| Formula | System | Theory | Shortest O–Ru bond length [Å] | Longest O–Ru bond length [Å] | Length of the O-Hf bond to the adsorbed species [Å] |
|---|---|---|---|---|---|
| Ru(0001), with a quarter layer of O in hcp hollows (2×2) | surface O atom (bonded to 3 Ru, and to Hf of the adsorbate; 0.2 Å above the adsorbate-free surface's top heavy atom) beside intact adsorbed HfCl4, coverage 0.99 per nm² | r2SCAN+rVV10 | 2.13 | 2.14 | 2.01 |